DFT results

H-covered Ge(111) with one adatom bound to each topmost Ge, etch step (*Ge)GeF3 + HCl(g) → *GeH + GeClF3(g) (HCl breaking the last Ge-Ge back bond; once the site has reacted with 2 HF), simulation cell of 1.25 nm² by rev-vdW-DF2//r2SCAN+rVV10 (remark: r2SCAN+rVV10 missed its lab check on barriers) → activation barrier (from the adsorbed state) 1.39 eV, transition-state energy (relative to the separated reactants) 1.09 eV
hydroxylated α-cristobalite SiO2(101) with 4.9 single silanols per nm², etch step H(g) → H (on its neighbour O), with none of the surface's bonds parted, though O-Si is stretched to 2.3 Å (the first reaction of H• near the Si-O back bond of (*O)2(*S)SiF; S in place of one of the site's O neighbours), surface area of 1.63 nm² per cell by RPBE//r2SCAN+rVV10 (remark: r2SCAN+rVV10 missed its lab check on barriers; another bond may react more easily; semilocal DFT tends to lower or remove radicals' barriers) → activation barrier (from the adsorbed state) 1.44 eV, transition-state energy (relative to the separated reactants) 1.50 eV, reverse barrier 0.66 eV, overall barrier (largest rise from any state to a later one) 1.50 eV